Computed values

| Compound | System | Functional | Remark | Result |
|---|---|---|---|---|
| α-quartz silicon(IV) oxide | O-site Se | DD-RSH-CAM | - | PL band width W(300 K) for electron capture by the +1 state 0.75 eV |
| amorphous In-Ga-Zn oxide (In:Ga:Zn = 3:1:1) | In atom (bonded to 6 O; 2.74 Å from the defect) at interstitial H (charge -1; as a hydroxyl; nearest metals In at 2.5 Å, In at 2.6 Å, In at 2.7 Å, Zn at 2.8 Å and In at 2.8 Å) | LAK on r²SCAN geometries | such values missed their lab check, which had only other elements; a learned potential made the glass; metals trap two of the electrons, and in HSE06 such forms are almost never as stable as charge +1; includes a lasting rearrangement of the glass | ¹¹⁵In nuclear quadrupole coupling constant (C_Q) 124 MHz |